Computed values

monoclinic ordered Hf0.25Zr0.75C in C2/m
functional: r²SCAN
mean distance from the Zr site to its 6 nearest neighbours: 2.352 Å